Calculated properties

Within rev-vdW-DF2//r²SCAN+rVV10, the etch step *TaOF + *F → TaOF2(g) (the Ta is an adatom, and takes F from the terrace) on Ta(110) with 0.8 F/nm² on the terrace (1.23 nm² surface cell) (remark: not checked against measurements; a higher saddle may lie on the way; its electronic state is in doubt; the product is barely a minimum) is found to have a reverse activation energy from the adsorbed products of 0.04 eV.
Within rev-vdW-DF2//r²SCAN+rVV10, the reaction H(surface) + 1/2 Br2(g) → Br(surface) + 1/2 H2(g) on diamond(100)-(2×1), with one H on each dimer atom, after replacing 4.0 H per nm² by Br (1.01 nm² surface cell) (remark: r2SCAN+rVV10 missed its lab check on metals) is found to have an average reaction energy from zero to this coverage of 0.06 eV.
The etch step (*Si)SnF3 → *SiF + SnF2(g) (SnF2 leaving; once the site has reacted with 2 F2; Sn in place of the reacting Si atom) on dimerized Si(100)-(2×1) with one terminal Si-F bond per dimer atom (1.18 nm² surface cell) was studied in r²SCAN+rVV10 (remark: this method missed its lab check on desorption; may include the relief of strain in an etched pit), where its reaction energy ΔE with the products at infinite separation equals 0.23 eV and its desorption energy E$_{des}$ of the volatile product equals 0.99 eV.
Within r²SCAN, Si-substituted BP (F-43m, B-site dopant fraction 6.25%, dopant concentration 2.7×10²¹ cm⁻³) (neutral dopants in a periodic supercell, undoped r2SCAN lattice parameters) (remark: not checked against measurements) is found to have an average linear lattice strain if the cell were allowed to relax of 1.019 %, a lattice strain Δa/a$_{0}$ normalised by the number of dopant atoms per unit volume of 3.81 Å^3 and a calculated shift in band-gap energy when only the dopants' lattice strain is included of 0.042 eV.
Within G0W0 from r²SCAN + r²SCAN relaxation energies, the point defect Ir$_\text{Al}$ in cubic AlGa$_{7}$As$_{8}$ [F$\bar{4}$3m] (ordered alloy) (remark: spin-orbit coupling matters here, and is left out; less sure for a partly filled d or f shell; a charge may not be stable; a lower state may be missing; not converged with the cell's size; not checked against measurements) is found to have a (+1/+2) defect level above the top of the valence band of 0.19 eV.
a single Ta adatom on free-standing pristine monolayer 1H-MoS$_{2}$ under 4% biaxial tensile strain was studied in rev-vdW-DF2 on r²SCAN+rVV10 geometries (remark: the same calculation in r2SCAN+rVV10 missed its lab check), where its E$_{sheet}$ + E$_{free}$ atom − E$_{sheet}$+atom at the most stable site equals 5.38 eV.
The (v$_\text{O}$ + Li$_\text{Ga}$) complex in beta-Ga$_{2}$O$_{3}$ [C2/m] (charge +1, spin 1/2, on the Ga site with 4 O at a mean 1.84 Å and the O site with 3 Ga at a mean 1.91 Å, about C1 symmetry, nucleus: Ga with 4 O at 1.83 to 1.86 Å, 3.32 Å from the atom with the most spin) was studied in r²SCAN on HSE06 geometries, where its nuclear quadrupole coupling constant (NQCC) of gallium-69 equals 16.4 MHz and its ∫(ρ↑ − ρ↓) dV over the atom's Voronoi cell equals -0.002 electrons.
Within DD-PBE0 on r²SCAN geometries, an extra W atom in porous organosilicate glass (SiCOH) with two methyl groups to three Si (charge +1, Fermi level at mid-gap, mean over cells' lowest sites) (remark: not checked against measurements; the glass is a bond-switching model; this method may prefer other sites) is found to have an E$_{sol}$ (ref. free W atom) of -2.13 eV.
Al(acac)(CH$_{3}$)$_{2}$ adsorbed on Al-terminated Ni$_{2}$Al$_{3}$(10$\bar{1}$1) (acac: acetylacetonate) was studied in detailed balance with unit sticking on r²SCAN+rVV10//rev-vdW-DF2 (remark: the same calculation in rev-vdW-DF2 missed its lab check on binding energies), where its common logarithm of the desorption rate coefficient k$_{des}$ in s⁻¹ at 200 °C equals -10.7, its common logarithm of the desorption rate coefficient k$_{des}$ in s⁻¹ at 300 °C equals -5.3 and its common logarithm of the desorption rate coefficient k$_{des}$ in s⁻¹ at 400 °C equals -1.5.
The reaction Y-O + NH3 → Y-NH2 + H-O of one molecule with one Y-O bond in amorphous-phase Y$_{2}$Si$_{2}$O$_{7}$ (for one 2.39 Å bond chosen for a low-energy transition state, attacked Y bonded to 8 O, leaving O bonded to 1 Si and 2 Y at 92° and 112° to that bond) was studied in PBE0-D3(BJ) on r²SCAN+rVV10 geometries (remark: a learned potential made the glass), where its calculated E$_{g}$ (Γ point, unreacted cell without the molecule) equals 6.63 eV, its calculated E$_{g}$ (supercell, Γ, pre-reaction complex) equals 6.70 eV, its calculated band gap E$_{g}$ at Γ for the transition structure equals 6.63 eV and its calculated E$_{g}$ (supercell, Γ, product state) equals 6.45 eV.
An O atom (bonded to 3 In and 1 Zn; 2.69 Å from the defect) at interstitial H (charge +1; as a hydroxyl; nearest metals In at 2.6 Å, In at 2.6 Å, Ga at 2.6 Å, Ga at 2.7 Å and In at 3.0 Å) in a-InGaZnO (In:Ga:Zn = 3:2:1) was studied in r²SCAN (remark: such values missed their lab check; a learned potential made the glass; the sign means little, as η is near 1), where its oxygen-17 quadrupolar coupling C_Q equals -3.02 MHz and its η (EFG) equals 0.95.
Within r²SCAN+rVV10, polar orthorhombic (Pca21) Hf0.25Zr0.75O2 with Si on 3.12% of the cation sites (stress-free, one quasi-random Zr24Hf7SiO64 cell) is found to have a mean Bader net atomic charge on silicon of 3.28 e, a mean Bader net atomic charge on zirconium of 2.69 e, a mean Bader net atomic charge on hafnium of 2.73 e and a mean Bader net atomic charge on oxygen of -1.36 e.
B on C's site next to N on C's site in 3C-SiC [F-43m] (3C polytype, charge +1, spin 1/2, about Cs symmetry, nucleus: Si with 2 C at 1.87 Å, 1 B at 1.91 Å and 1 N at 1.92 Å, 1.91 Å from the atom with the most spin) was studied in PBEsol on HSE06 geometries (remark: the isotropic part lacks core polarization), where its Si-29 contact hyperfine constant equals 15.2 MHz and its ²⁹Si anisotropic hyperfine parameter b (with A∥ = a + 2b) equals 0.26 MHz.
Within r²SCAN+rVV10//rev-vdW-DF2, the reaction Ru(PhEt)(chd)* → Ru(cyclo[C(CH2CH2)CHCHCHCHCH])(chd)* + H* on Ru(10-15) precovered with 5.9 CO per nm² (1.69 nm² cell, PhEt: ethylbenzene, chd: 1,3-cyclohexadiene) (remark: the same calculation in rev-vdW-DF2 missed its lab check on clean surfaces' barriers) is found to have a TS energy vs. gas-phase reactant of -4.61 eV and a transition-state destabilization relative to the clean surface, both energies referenced to the gas (positive = less stable) of 1.10 eV.
The point defect Fe$_\text{Zr}$ in m-ZrO$_{2}$ (charge -2, spin 2, about C1 symmetry, nucleus: Zr with 7 O at 1.96 to 2.34 Å, 3.87 Å from the atom with the most spin) was studied in HSE (remark: hardly checked against measurements for such a metal; the isotropic part is numerically unsure by about 3 MHz; the isotropic part lacks core polarization), where its ⁹¹Zr principal hyperfine coupling constant of smallest magnitude equals -1.35 MHz, its ⁹¹Zr principal hyperfine coupling constant of intermediate magnitude equals -1.55 MHz and its A(⁹¹Zr) principal value (largest in magnitude) equals -2.11 MHz.
the gas-phase reaction between SiH$_{2}$I$_{2}$ and GeH$_{2}$ yielding the insertion product GeH$_{2}$ISiH$_{2}$I was studied in ωB97X-D3(BJ), where its reaction entropy change ΔS at 298 K and a pressure of 1 bar equals -152.7 J/(mol K) and its vibrational zero-point term in Δ$_{r}$H equals 13.5 kJ mol⁻¹.